Calculated properties

Formula  Symmetry  Case  Theory  Remark  Result  lab value
SnMoS4  P-6m2  -  r2SCAN+D3(BJ)  doubtful: the gap is so narrow that the bands may be inverted  hole eff. mass (directional harmonic avg.) 0.941 m0  -
Sr2HfZrO6  C2/m  -  MS2  -  hole eff. mass (directional harmonic avg.) 2.091 m0  -
Pb2ZrHfO6  Pmm2  +2% biaxial strain in the (001) plane, other dimensions held  rSCAN  doubtful  hole eff. mass (directional harmonic avg.) 0.664 m0  -
Mg<sub>2</sub>HfZrO<sub>6</sub>  P4/mmm  -  PBEsol  doubtful  hole eff. mass (directional harmonic avg.) 1.616 m0  -
hexagonal gallium nitride  -  (0001) biaxial strain, ε = +2%  r²SCAN  -  hole eff. mass (directional harmonic avg.) 0.391 m0; strain energy 12.23 meV atom⁻¹; average in-plane stress (σ<sub>xx</sub> + σ<sub>yy</sub>)/2 (tensile > 0) 8.335 GPa  unstrained GaN (P63mc): hole mass = 0.6 m_e (300 K)
ZrSn3O8  P2  -  LDA+U  -  hole eff. mass (directional harmonic avg.) 2.774 m0  -
NaLi<sub>2</sub>F<sub>3</sub>  P2/m  (010) biaxial strain, ε = +1%  PBEsol  doubtful  hole eff. mass (directional harmonic avg.) 2.622 m0  -
La2YScO6  P3m1  -  PBEsol  -  hole eff. mass (directional harmonic avg.) 2.843 m0  -
Al2SeS  P-6m2  +4.5% biaxial strain in the (0001) plane, other dimensions held  LDA  -  hole eff. mass (directional harmonic avg.) 0.513 m0  -
NaO (sodium peroxide)  Immm  -  PBE  -  hole eff. mass (directional harmonic avg.) 2.924 m0  -
SnGe<sub>2</sub>N<sub>4</sub>  Imma  -  PBE  -  hole eff. mass (directional harmonic avg.) 0.716 m0  -
Cs2NaLaCl6  P4/mmm  at 2 GPa  r²SCAN  doubtful  hole eff. mass (directional harmonic avg.) 4.317 m0  -
Li2TiMoO6  R3  -3% biaxial strain in the (11-20) plane  PBE  -  hole eff. mass (directional harmonic avg.) 2.038 m0; strain energy 13.35 meV atom⁻¹; average in-plane stress (σ<sub>xx</sub> + σ<sub>yy</sub>)/2 (tensile > 0) -7.127 GPa  -
corundum-type indium oxide  -  -  PBEsol  doubtful: two programs disagree under PBEsol  hole eff. mass (directional harmonic avg.) 1.607 m0  -
PbTi<sub>2</sub>SiO<sub>8</sub>  P3m1  at a pressure of 3 GPa  PBEsol  doubtful  hole eff. mass (directional harmonic avg.) 2.547 m0  -
InLiH<sub>2</sub>F<sub>2</sub>  R3m  at a pressure of 8 GPa  optB88-vdW  -  hole eff. mass (directional harmonic avg.) 0.783 m0  -
In<sub>3</sub>GaS<sub>4</sub>  P3m1  -  LDA  -  hole eff. mass (directional harmonic avg.) 0.210 m0  -
Ga<sub>4</sub>PAs<sub>3</sub>  R3m  -  PBEsol  -  hole eff. mass (directional harmonic avg.) 0.104 m0  -
ZrTiO<sub>4</sub> (zirconium titanate)  P-4m2  at a pressure of 8 GPa  PBE  doubtful  hole eff. mass (directional harmonic avg.) 1.518 m0  -
CdSn3O4  P4mm  -  LDA  -  hole eff. mass (directional harmonic avg.) 0.899 m0  -
K<sub>4</sub>Na<sub>4</sub>SiGe<sub>3</sub>As<sub>8</sub>  C2  (001) biaxial strain, ε = -1.2%  PBE  -  hole eff. mass (directional harmonic avg.) 1.340 m0; strain energy 0.953 meV atom⁻¹; average in-plane stress (σ<sub>xx</sub> + σ<sub>yy</sub>)/2 (tensile > 0) -0.409 GPa  -
GaAlO3  R-3  -  rSCAN  -  hole eff. mass (directional harmonic avg.) 1.628 m0  -
Sc<sub>6</sub>InAlN<sub>8</sub>  Pmmm  +1.5% axial strain in the [100] direction  PBE  -  hole eff. mass (directional harmonic avg.) 0.364 m0; strain energy 2.679 meV atom⁻¹; stress along the uniaxial loading direction (positive for tension) 5.121 GPa  -
edgarbaileyite (Hg<sub>6</sub>Si<sub>2</sub>O<sub>7</sub>)  -  -1.6% axial strain in the [100] direction  PBE+D3(BJ)  -  hole eff. mass (directional harmonic avg.) 0.760 m0; strain energy 1.960 meV atom⁻¹; stress along the uniaxial loading direction (positive for tension) -2.148 GPa  -
Li6O2ClBr  P4/mmm  -2% biaxial strain in the (001) plane  PBEsol  -  hole eff. mass (directional harmonic avg.) 1.099 m0; strain energy 3.354 meV atom⁻¹; average in-plane stress (σ<sub>xx</sub> + σ<sub>yy</sub>)/2 (tensile > 0) -2.357 GPa  -
In<sub>4</sub>SeS<sub>3</sub>  P1  (001) biaxial strain, ε = -1.5%  PBEsol+D3  -  hole eff. mass (directional harmonic avg.) 0.323 m0  -
PbSiN<sub>2</sub>  P3m1  (0001) biaxial strain, ε = +1%  PBE+D3(BJ)  -  hole eff. mass (directional harmonic avg.) 0.462 m0; strain energy 3.015 meV atom⁻¹; average in-plane stress (σ<sub>xx</sub> + σ<sub>yy</sub>)/2 (tensile > 0) 3.252 GPa  -
Mg<sub>3</sub>Y<sub>2</sub>As<sub>4</sub>  P-43m  (001) biaxial strain, ε = +1.5%  PBE  -  hole eff. mass (directional harmonic avg.) 0.485 m0; strain energy 3.257 meV atom⁻¹; average in-plane stress (σ<sub>xx</sub> + σ<sub>yy</sub>)/2 (tensile > 0) 1.188 GPa  -
In<sub>5</sub>AlP<sub>6</sub>  P-4m2  at a pressure of 3 GPa  vdW-DF  doubtful: the result may owe much to the strain of another method's geometry  hole eff. mass (directional harmonic avg.) 0.220 m0  -
HfWO<sub>5</sub>  C2  -  SCAN  doubtful  hole eff. mass (directional harmonic avg.) 3.249 m0  -
PbSbAsO<sub>6</sub>  P-31c  +2.4% (0001) biaxial strain, out-of-plane dimension fixed  PBEsol  -  hole eff. mass (directional harmonic avg.) 0.682 m0; average in-plane stress (σ<sub>xx</sub> + σ<sub>yy</sub>)/2 (tensile > 0) 7.897 GPa  -
vacancy-ordered double perovskite rubidium hexachlorostannate  -  -1.5% axial strain in the [110] direction  AM05  doubtful  hole eff. mass (directional harmonic avg.) 1.617 m0  -